Calculations on cubic perovskite barium metasilicate with r2SCANh yield a calculated smallest direct gap of 3.276 eV.
With r2SCAN meta-GGA, we obtain for tantalum tungsten molybdenum phosphide (Ta2WMoP4) [P-6m2] a ρph(300 K) in the ab plane of 19.31 μΩ cm, a ρph(300 K) along c of 13.66 μΩ cm, an EPC constant λ of 0.326 and an electron mean free path at 300 K of 7.884 nm.
Calculations on vanadium copper nitride (V3CuN) [Pm-3m] with PET-OMat-S (machine-learned potential) yield an isotropic aggregate VP of 6.641 km/s, a polycrystalline transverse sound velocity of 2.922 km/s and a θD^el of 430.9 K.
Calculations on the W-Pt-Cu compound WPt2Cu [P4/mmm] with DFT (PBEsol) yield a formation energy from the elements of -0.28 eV/atom.
With HLE17, we obtain for GaPSe4 [P-42c] a calculated smallest direct gap of 2.268 eV.
With r2SCAN+SOC, we obtain for the Mg-Pt-Cu compound MgPtCu2 [P4/mmm] a density of electronic states g(E) within roughly 0.4 eV on either side of the Fermi level of 0.214 states/eV per atom.
Calculations on Ta4GaInC2 [P-6m2] with DFT (PBEsol) yield a mean atomic volume of 14.6 A^3/atom.
Calculations on stannite Cu2ZnSiTe4 [I-42m] (uniaxially strained by -0.75% along [110]) with r2SCAN meta-GGA yield a mean atomic volume of 26.5 A^3/atom.